First-principles data

1. SbSiSe4 in P-1, no spin: r2SCAN+rVV10 mass density 4.30 g cm⁻³, atomization energy per atom 3.40 eV atom⁻¹